DFT results

Tb3SiBr3 (I4_132) / r2SCAN+rVV10 / elastic constant C11 112 GPa / elastic constant C12 10.3 GPa / elastic constant C44 18.9 GPa